Computed values

According to optB86b-vdW, pyrite iridium oxide (10 GPa) has a density of states within about 0.4 eV of the Fermi level of 0.613 states/eV per atom. At the BEEF-vdW level, tetragonal ZrTi7Au2Ag2 (space group I4mm, #107) (+0.75% (001) biaxial strain) shows a density of states within about 0.4 eV of the Fermi level of 0.828 states/eV per atom.